DFT results

Task: estimate the hybrid DFT (HSE06) result for anorthite (CaAl2Si2O8) in P-1.
Answer: high-frequency relative permittivity 2.47, refractive index (RI) 1.57, n_max − n_min 0.015, reflectance in the transparent region below the gap 0.049 and electronic polarisability 13.1 Å³ per formula unit
In experiments on it, the refractive index is 1.585 (anorthite, at 589 nm, average over directions) and the size of the birefringence is 0.013 (anorthite, single crystal, at 589 nm).